[ωB97X-D3(BJ)] gaseous AsOF, name: fluorooxoarsenic: arsenic–oxygen distance = 1.593 angstrom, arsenic–fluorine distance = 1.745 angstrom, F–As–O interatomic angle = 106 degrees
[B3LYP-D4/C-PCM] transition state in the aqueous cleavage of the As-O bond of As(OH)2-OAs(OH)2 (a cluster model of the native oxide of a III-V compound of As) by H2O2 (keeping its O-O bond), 3 further explicit waters, etchant at 1 mol/L, direct path with no adduct; at this point: As-O forms, As-O breaks and H transfer: As–O distance to the leaving group = 2.793 angstrom, unsigned wavenumber of the imaginary mode = 561 1/cm, forming As–O bond distance = 2.135 angstrom, attack angle relative to the bond to the leaving group = 174 degrees
[ωB97X-D3(BJ)] gaseous AsO2Br⁻, doublet, anion of: bromodioxoarsenic: centre-to-ligand As–O distance = 1.645 angstrom, arsenic–bromine distance = 2.494 angstrom, Br–As–O interatomic angle = 106 degrees, bond angle ∠(O–As–O) = 121 degrees
[ωB97X-D3(BJ)] gaseous AsO2⁺, singlet, cation of: arsenic dioxide: centre-to-ligand As–O distance = 1.710 angstrom, bond angle ∠(O–As–O) = 54 degrees
[ωB97X-D3(BJ)] gaseous AsO2⁻, singlet, anion of: arsenic dioxide: centre-to-ligand As–O distance = 1.653 angstrom, bond angle ∠(O–As–O) = 114 degrees
[ωB97X-D3(BJ)] gaseous AsOBr⁺, doublet, cation of: bromooxoarsenic: arsenic–oxygen distance = 1.682 angstrom, arsenic–bromine distance = 2.225 angstrom, Br–As–O interatomic angle = 93 degrees
[ωB97X-D3(BJ)] gaseous As(OMe)3⁺, doublet, cation of: trimethoxyarsine: centre-to-ligand As–O distance = 1.711 angstrom, bond angle ∠(O–As–O) = 106 degrees